According to r²SCAN molecular dynamics, one impact of a neutral 35 eV Ar atom on Cl-modified Si(100) (10.2 Cl nm⁻² added to the bare p(2×2) buckled-dimer reconstruction) (normal incidence, impact parameter 1.55 Å to Cl (0.7 Å below the top) and 1.81 Å to another Cl (1.9 Å below the top), slab at 0 K, depths below the host's highest atom, negative above it) (remark: one trajectory, not a mean) has a kinetic energy of the target slab 33.6 fs into the simulation of 6.66 eV, a kinetic energy of the target slab 36.3 fs into the simulation of 8.31 eV, a kinetic energy of the target slab 79.3 fs into the simulation of 10.03 eV, a kinetic energy of the target slab 270.3 fs into the simulation of 12.77 eV, a kinetic energy of the target slab 495.3 fs into the simulation of 8.72 eV and a kinetic energy of the target slab 648.3 fs into the simulation of 6.66 eV.